formula  system  functional  remark  result
t-Hf₀.₅Zr₀.₅O₂:Cd (P42/nmc) with 9.38% Cd on the cation sublattice and 4.69% charge-compensating V_O on the O sublattice  0 GPa, Zr₁₅Hf₁₄Cd₃O₆₁ quasirandom supercell, single configuration  r²SCAN+rVV10  this method missed its lab check; the tetragonal cell is distorted, and is tetragonal only on average; the cell is held, and may deform if free  mean static permittivity (at fixed strain) 36.2; lowest principal static permittivity (at fixed strain) 24.2; middle principal static permittivity (at fixed strain) 32.0; highest principal static permittivity (at fixed strain) 52.6
m-HfO₂ (space group P21/c) with substitutional Al at 6.25% and Ce at 3.12% of cation sites plus charge-compensating vacancies at 1.56% of O sites  0 GPa, Hf₂₉Al₂CeO₆₃ quasirandom supercell, single configuration  r²SCAN  -  mean static permittivity (at fixed strain) 18.4; lowest principal static permittivity (at fixed strain) 15.8; middle principal static permittivity (at fixed strain) 19.5; highest principal static permittivity (at fixed strain) 20.0
P21/c-phase HfO₂ doped with aluminum (6.25% of cations), with oxygen vacancies on 1.56% of oxygen sites for charge compensation and on another 3.12% without compensation  0 GPa, Hf₃₀Al₂O₆₁ quasirandom supercell, single configuration  HSE06  not checked against measurements  mean static permittivity (at fixed strain) 16.7; mean optical permittivity 4.44; lowest principal static permittivity (at fixed strain) 14.3; middle principal static permittivity (at fixed strain) 17.0; highest principal static permittivity (at fixed strain) 18.7
m-Hf₀.₅Zr₀.₅O₂ (space group P21/c) with substitutional Al at 3.12% and Ga at 3.12% of cation sites plus charge-compensating vacancies at 1.56% of O sites  0 GPa, Hf₁₅Zr₁₅AlGaO₆₃ quasirandom supercell, single configuration  HSE06  -  mean static permittivity (at fixed strain) 17.9; lowest principal static permittivity (at fixed strain) 15.3; middle principal static permittivity (at fixed strain) 18.3; highest principal static permittivity (at fixed strain) 19.9
polar orthorhombic (Pca21) Hf0.5Zr0.5O2 with Gd on 6.25% of the cation sites and compensating vacancies on 1.56% of the O sites  (001) film at -1% biaxial strain, one quasi-random Hf15Zr15Gd2O63 cell  r²SCAN  not checked against measurements  mean static permittivity (at fixed strain) 22.9; static permittivity normal to the film (at fixed strain) 25.1; mean optical permittivity 4.82; static permittivity along the long axis a (at fixed strain) 19.8; static permittivity along b (at fixed strain) 23.8; static permittivity along the polar axis c (at fixed strain) 25.1
rutile TiO2 with 2 Al for Ti and 1 O vacancy in 8 formula units  lowest arrangement found, (101) film clamped to the lattice of MoO2, space group P1, the ideal rutile cell's axes, single domain at 0 K and fixed strain  PBEsol  the same calculation in r2SCAN+rVV10 missed its lab check; the cell is polar, so this may be a frozen ferroelectric's response; undoped rutile TiO2 comes out much too soft  mean static permittivity 65.2; static permittivity normal to the film 76.8; static permittivity along a 35.7; static permittivity along b 41.8; static permittivity along c 118
t-HfO₂:Gd (P42/nmc) with 12.5% Gd on the cation sublattice and 3.12% charge-compensating V_O on the O sublattice  epitaxially strained to the (001) plane of the polar phase at -2% biaxial strain, in its own lowest-energy orientation, single Hf₂₈Gd₄O₆₂ SQS  r²SCAN+rVV10  this method missed its lab check; the tetragonal cell is distorted, and is tetragonal only on average  mean static permittivity (at fixed strain) 28.2; static permittivity normal to the film (at fixed strain, with its fourfold axis along the film's normal) 27.0; lowest principal static permittivity (at fixed strain) 26.4; middle principal static permittivity (at fixed strain) 28.3; highest principal static permittivity (at fixed strain) 30.0
magnesium-doped HfO₂, monoclinic P21/c polymorph, 6.25% cation-site substitution, 3.12% of O sites vacant as compensation  epitaxially strained to the (111) plane of the polar phase at 0% biaxial strain, in its own lowest-energy orientation, single Hf₃₀Mg₂O₆₂ SQS  r²SCAN+rVV10  not checked against measurements; the monoclinic phase is strongly distorted  mean static permittivity (at fixed strain) 24.8; static permittivity normal to the film (at fixed strain, with its long axis at about 55° to the film's normal, its twofold axis at about 55° to the film's normal and the normal within its acute angle) 21.3; mean optical permittivity 4.45; lowest principal static permittivity (at fixed strain) 15.7; middle principal static permittivity (at fixed strain) 22.0; highest principal static permittivity (at fixed strain) 36.6
ZrO₂ in the tetragonal P42/nmc structure with Gd replacing 12.5% of the cations and F replacing 6.25% of the anions  0 GPa, Zr₂₈Gd₄O₆₀F₄ quasirandom supercell, single configuration  HSE06  the same calculation in r2SCAN+rVV10 missed its lab check; the tetragonal cell is distorted, and is tetragonal only on average  mean static permittivity (at fixed strain) 42.0; lowest principal static permittivity (at fixed strain) 21.3; middle principal static permittivity (at fixed strain) 47.5; highest principal static permittivity (at fixed strain) 57.3
gadolinium-doped ZrO₂, monoclinic P21/c polymorph, 18.8% cation-site substitution, 4.69% of O sites vacant as compensation  0 GPa, Zr₂₆Gd₆O₆₁ quasirandom supercell, single configuration  r²SCAN+rVV10  -  mean static permittivity (at fixed strain) 19.1; lowest principal static permittivity (at fixed strain) 16.8; middle principal static permittivity (at fixed strain) 19.7; highest principal static permittivity (at fixed strain) 20.8
Ruddlesden-Popper Sr3Ti2O7  (001) film at +0.5% biaxial strain, space group I4/mmm, the ideal Ruddlesden-Popper cell's axes a ≤ b, single domain at 0 K and fixed strain  PBEsol  the same calculation in r2SCAN+rVV10 missed its lab check  mean static permittivity 300; static permittivity normal to the film 28.2; static permittivity along a 436; static permittivity along b 436; static permittivity along c 28.2
CaTiO₃ perovskite  monodomain P21/c phase under (111) epitaxial strain of -2%, referred to pseudocubic axes a ≤ b ≤ c, fixed-strain response at 0 K  r²SCAN+rVV10 with PBEsol's Born charges and ε∞  this method missed its lab check; r2SCAN+rVV10 overestimates undoped CaTiO3's permittivity  mean static permittivity 167; static permittivity normal to the film 205; static permittivity along a 108; static permittivity along b 196; static permittivity along c 196
tetragonal polymorph of ZrO₂ (P42/nmc) with 12.5% of its cation sites taken by Sc and 12.5% by Ta  0 GPa, Zr₂₄Sc₄Ta₄O₆₄ quasirandom supercell, single configuration  LDA  the same calculation in r2SCAN+rVV10 missed its lab check  mean static permittivity (at fixed strain) 47.3; lowest principal static permittivity (at fixed strain) 22.4; middle principal static permittivity (at fixed strain) 49.7; highest principal static permittivity (at fixed strain) 69.9
polar orthorhombic Hf₀.₅Zr₀.₅O₂ whose cation sites are 12.5% Y and 6.25% Ge, with 3.12% of the O sites vacant to compensate  0 GPa, Hf₁₃Zr₁₃Y₄Ge₂O₆₂ quasirandom supercell, single configuration  LDA  -  mean static permittivity (at fixed strain) 27.8; static permittivity along the long axis a (at fixed strain) 20.7; static permittivity along b (at fixed strain) 25.4; static permittivity along the polar axis c (at fixed strain) 37.3
polar orthorhombic (Pca21) HfO₂ with In on 6.25% of the cation sites and Nb on 6.25% of the cation sites  0 GPa, Hf₂₈In₂Nb₂O₆₄ quasirandom supercell, single configuration  r²SCAN  -  mean static permittivity (at fixed strain) 22.6; static permittivity along the long axis a (at fixed strain) 19.9; static permittivity along b (at fixed strain) 24.8; static permittivity along the polar axis c (at fixed strain) 23.2
oxygen-deficient tetragonal Hf₀.₅Zr₀.₅O₂ (P42/nmc), 1.56% of O sites vacant with no charge compensation  epitaxially strained to the (111) plane of the polar phase at 0% biaxial strain, in its own lowest-energy orientation, single Hf₁₆Zr₁₆O₆₃ SQS  LDA  the same calculation in r2SCAN+rVV10 missed its lab check  mean static permittivity (at fixed strain) 48.1; static permittivity normal to the film (at fixed strain, with its fourfold axis at about 55° to the film's normal) 49.6; lowest principal static permittivity (at fixed strain) 19.2; middle principal static permittivity (at fixed strain) 57.1; highest principal static permittivity (at fixed strain) 68.0
perovskite superlattice with SrTiO₃ and BaTiO₃ layered parallel to the (111) plane  3 and 1 cation planes in turn, stress-free, space group Cm, pseudocubic axes a ≤ b ≤ c, single domain at 0 K and fixed strain  r²SCAN+rVV10 with PBEsol's Born charges and ε∞  this method missed its lab check; functionals disagree over twofold along one direction; the cell is polar, so this may be a frozen ferroelectric's response; omits the quantum motion that keeps real SrTiO3 non-polar  mean static permittivity 205; static permittivity normal to the layers 220; static permittivity along a 253; static permittivity along b 196; static permittivity along c 166
t-ZrO₂:Gd (P42/nmc) with 12.5% Gd on the cation sublattice and 3.12% charge-compensating V_O on the O sublattice  epitaxially strained to the (111) plane of the polar phase at 0% biaxial strain, in its own lowest-energy orientation, single Zr₂₈Gd₄O₆₂ SQS  LDA  the same calculation in r2SCAN+rVV10 missed its lab check; the tetragonal cell is distorted, and is tetragonal only on average  mean static permittivity (at fixed strain) 33.0; static permittivity normal to the film (at fixed strain, with its fourfold axis at about 55° to the film's normal) 29.9; lowest principal static permittivity (at fixed strain) 28.5; middle principal static permittivity (at fixed strain) 31.8; highest principal static permittivity (at fixed strain) 38.6
Al,Y-codoped t-HfO₂ (P42/nmc) with 6.25% Al and 6.25% Y on the cation sublattice and 3.12% of O sites vacant for charge compensation  0 GPa, Hf₂₈Al₂Y₂O₆₂ quasirandom supercell, single configuration  LDA  the same calculation in r2SCAN+rVV10 missed its lab check; the tetragonal cell is distorted, and is tetragonal only on average  mean static permittivity (at fixed strain) 27.2; lowest principal static permittivity (at fixed strain) 23.3; middle principal static permittivity (at fixed strain) 25.5; highest principal static permittivity (at fixed strain) 32.6
polar orthorhombic (Pca21) HfO₂ with Sr on 3.12% of the cation sites and compensating vacancies on 1.56% of the O sites  (001) layer biaxially strained by +2%, one Hf₃₁SrO₆₃ quasirandom cell, no configurational averaging  r²SCAN  not checked against measurements  mean static permittivity (at fixed strain) 24.9; static permittivity normal to the film (at fixed strain) 26.0; mean optical permittivity 4.63; static permittivity along the long axis a (at fixed strain) 20.8; static permittivity along b (at fixed strain) 27.8; static permittivity along the polar axis c (at fixed strain) 26.0
polar orthorhombic (Pca21) Hf₀.₅Zr₀.₅O₂ with Al on 6.25% of the cation sites and compensating vacancies on 1.56% of the O sites  (001) layer biaxially strained by -3%, one Hf₁₅Zr₁₅Al₂O₆₃ quasirandom cell, no configurational averaging  PBEsol  not checked against measurements  mean static permittivity (at fixed strain) 23.7; static permittivity normal to the film (at fixed strain) 28.0; mean optical permittivity 5.25; static permittivity along the long axis a (at fixed strain) 19.7; static permittivity along b (at fixed strain) 23.3; static permittivity along the polar axis c (at fixed strain) 28.0
polar orthorhombic (Pca21) ZrO₂ with Ga on 6.25% of the cation sites and compensating vacancies on 1.56% of the O sites  (001) layer biaxially strained by -1%, one Zr₃₀Ga₂O₆₃ quasirandom cell, no configurational averaging  LDA  not checked against measurements  mean static permittivity (at fixed strain) 27.5; static permittivity normal to the film (at fixed strain) 35.2; mean optical permittivity 5.43; static permittivity along the long axis a (at fixed strain) 20.8; static permittivity along b (at fixed strain) 26.5; static permittivity along the polar axis c (at fixed strain) 35.2
ZrO₂, tetragonal, S.G. P42/nmc, 25% of cation sites occupied by Ce  0 GPa, Zr₂₄Ce₈O₆₄ quasirandom supercell, single configuration  r²SCAN  the same calculation in r2SCAN+rVV10 missed its lab check  mean static permittivity (at fixed strain) 51.1; lowest principal static permittivity (at fixed strain) 23.7; middle principal static permittivity (at fixed strain) 59.2; highest principal static permittivity (at fixed strain) 70.4
monoclinic (P21/c) HfO2 with Y on 12.5% of the cation sites, Si on 6.25% of the cation sites and compensating vacancies on 3.12% of the O sites  stress-free, one quasi-random Hf26Y4Si2O62 cell  r²SCAN+rVV10  -  mean static permittivity (at fixed strain) 16.3; lowest principal static permittivity (at fixed strain) 14.3; middle principal static permittivity (at fixed strain) 16.9; highest principal static permittivity (at fixed strain) 17.8